First-principles data

* AgScO$_2$ (0001)/monoclinic Ga$_2$O$_3$ (100) interface: r2SCAN+rVV10 with HSE06 band edges valence band discontinuity ΔE$_v$ (positive if higher in the film) 3.22 eV, conduction band discontinuity ΔE$_c$ (positive if higher in the film) 2.57 eV
* K$_2$SnCl$_6$ (100) covered by Ni$_3$Ge (100), lattice match 2: r2SCAN+rVV10 with HSE06 band edges (remark: this method failed a lab check: a barrier's change between two metals on one substrate) n-type barrier height 0.564 eV, p-type barrier height 3.13 eV
* Ge$_2$Sb$_2$Te$_5$ (0001)/BaB$_2$O$_4$ (11-20) interface: r2SCAN+rVV10 with HSE06 band edges valence band discontinuity ΔE$_v$ (positive if higher in the film) 2.64 eV, conduction band discontinuity ΔE$_c$ (positive if higher in the film) -3.75 eV
* Li3Tl (Fm-3m): DFT (r2SCAN) mass density 5.11 g/cm³, ΔE vs. competing phases -6 meV per atom, cohesive energy per atom 1.96 eV per atom, Fermi-level density of states 0.36 per eV per atom
* InGaO$_3$ (11-20) covered by ErAs (100): r2SCAN+rVV10 with HSE06 band edges (remark: this method failed a lab check: a barrier's change between two metals on one substrate; 4f levels left out) n-type barrier height 0.0403 eV, p-type barrier height 3.26 eV
* Fm-3m NdSe(100) on P4mm PbTiO3(210): r2SCAN+rVV10 with HSE06 band edges (remark: this method failed a lab check: a barrier's change between two metals on one substrate; 4f levels left out) n-type barrier height 0.0851 eV, p-type barrier height 2.77 eV
* Im-3 CoSb3(110) on Fd-3m C(110), fit 2: r2SCAN+rVV10 smallest cross-interface atomic separation 2.02 Å
* InP (110) covered by Mg (10-11), lattice match 3: r2SCAN+rVV10 with HSE06 band edges (remark: this method failed a lab check: a barrier's change between two metals on one substrate) n-type barrier height 0.300 eV, p-type barrier height 1.08 eV
* Sc$_5$Si$_3$ (0001) deposited on Ti$_3$AlC$_2$ (0001): r2SCAN+rVV10 work of separation 3.48 J m⁻², smallest cross-interface atomic separation 2.65 Å, ΔΦ (film relative to the substrate) -0.567 eV
* Mo (110) on ZnAl$_2$O$_4$ (001): r2SCAN+rVV10 interlayer distance at the interface 2.16 Å
* Si$_3$Ge (112) [diamond structure (110)] deposited on KLuS$_2$ (10-14): r2SCAN+rVV10 work of separation 0.699 J m⁻², smallest cross-interface atomic separation 2.28 Å, interface dipole 1.64 eV
* KLaTe$_2$ (0001) deposited on Te$_2$O$_5$ (10-1), lattice match 3: r2SCAN+rVV10 work of separation 0.752 J m⁻², smallest cross-interface atomic separation 2.56 Å, interface dipole -3.41 eV
* Ag (111) on LiF (110): r2SCAN+rVV10 interlayer distance at the interface 2.65 Å
* Ta$_2$Se$_3$ (10-1) deposited on Cu$_3$TaS$_4$ (110): r2SCAN+rVV10 smallest cross-interface atomic separation 2.34 Å, interface dipole -0.218 eV
* P4/nmm ZrS(001) on Pm-3m Cu3Au(100): r2SCAN+rVV10 work of separation 1.68 J m⁻², smallest cross-interface atomic separation 2.59 Å, ΔΦ (film relative to the substrate) -1.22 eV
* NiSi2 on InP(110): r2SCAN with HSE06 band edges (remark: this method failed a lab check: a barrier's change between two contacts on one III–V crystal; this method failed a lab check: a barrier's change between two nitrides or other such compounds on Si or Ge) n-type barrier height 0.366 eV, p-type barrier height 0.970 eV